First-principles data

crystal & space group & system & functional & remark & result \\
\hline
trigonal Ga₂InTeSe₂ & P3m1 & under biaxial strain of +3.6% in the (0001) plane & rVV10 & without LO-TO splitting & maximum zone-center phonon frequency (no LO-TO splitting) 253 cm^-1 \\
YScIn2N4 & I4/mmm & at 16 GPa & HSE & - & computed E_gap 1.52 eV \\
hexagonal Zr₂BTe & P6₃/mmc & - & GGA-PBEsol & - & mean atomic volume 18.7 Å³ per atom \\
hexagonal CuSrP & P6̄m2 & - & PET-OMAD-S (machine-learned potential) & - & C44 34.93 GPa; isotropic Poisson ratio (VRH) 0.211; v_L (polycrystal) 5.157 km/s; shear sound speed (polycrystalline) 3.120 km/s; Debye characteristic temperature from elastic data 377.0 K \\
tetragonal PbZnLi₂O₄ & I4̄2m & - & r²SCAN & - & κ_l,avg (300 K) 11.46 W m⁻¹ K⁻¹; lattice thermal conductivity perpendicular to the c axis at 300 K 14.14 W m⁻¹ K⁻¹; lattice thermal conductivity in the c direction at 300 K 6.090 W m⁻¹ K⁻¹; average κ_L at 300 K (isotopically pure) 11.64 W m⁻¹ K⁻¹ \\
MgAg2Cu & I4/mmm & +2.4% biaxial strain in the (110) plane, other dimensions held & EAM (force field) & - & minimum optical phonon frequency ω_min at the Γ point (imaginary modes negative) 90.00 cm^-1 \\
tetragonal ordered Rb₀.₅Na₀.₅AlSi & P4mm & - & PET-OMat-S (machine-learned potential) & - & mean atomic volume 25.9 Å³ per atom \\
hexagonal CaZnOS (calcium zinc oxysulfide) & P6₃mc & - & r²SCAN & - & minimum optical phonon frequency ω_min at the Γ point (imaginary modes negative) 70.52 cm^-1 \\
tetragonal ordered Cd₀.₈Zn₀.₂Se₀.₂Te₀.₈ & I4̄m2 & -2.25% (001) biaxial strain, out-of-plane dimension fixed & HSE & - & mean nearest-neighbor separation 2.702 Å; shortest center-to-vertex distance in the Cd coordination polyhedron 2.651 Å; longest Cd–neighbour distance in the first coordination sphere 2.789 Å \\
orthorhombic Mn₃Sc₂HfGe₃ & Amm2 & - & GGA-PBEsol & - & formation energy referenced to the P6̄2m phases of ScMnGe and HfMnGe -7.376 meV atom⁻¹; isotropic Poisson ratio (VRH) 0.240; v_L (polycrystal) 5.597 km/s; shear sound speed (polycrystalline) 3.272 km/s; Debye characteristic temperature from elastic data 432.3 K \\
cubic AlCuScLi & F4̄3m & - & MACE-MPA-0 (machine-learned potential) & - & minimum optical phonon frequency ω_min at the Γ point (imaginary modes negative) 167.3 cm^-1 \\
tetragonal SnSi₂CGe₂ & I4̄m2 & - & LDA & - & ΔE_f 0.42 eV atom⁻¹ \\
Rh3CuTi4 & P4/mmm & - & BLYP & doubtful: it includes the strain energy of another functional's geometry & ΔE_f -0.58 eV atom⁻¹ \\
orthorhombic GaRhS & Pmn2₁ & uniaxial strain ∥ [010]: -1% & HSE & - & longest S–neighbour distance in the first coordination sphere 2.494 Å; strain averaged over the two transverse directions 0.350 % \\
trigonal CuCd₂Pt₃ & P3̄m1 & - & PET-OMAD-S (machine-learned potential) & - & ΔE_f -0.15 eV atom⁻¹ \\
Rb2GeF4Br2 & I4/mmm & +0.75% biaxial strain in the (100) plane & HSE & - & computed E_gap 5.30 eV \\